Cl adsorbed on clean Al(100), coverage 3.1 nm⁻², lateral cell area of 1.27 nm²; r2SCAN+rVV10 (remark: a rebuilt layer, which a real surface needn't reach); average Cl–Al bond length of added Cl bonded to 2 Al: 2.350 Å